DFT results

FeCo2(001) [C2/m], 15.8 Å film | HISS | computed band gap: 0.00 eV
HfTi2SiO8(010) [Imm2], 9.7 Å film | N12-SX | computed band gap: 2.77 eV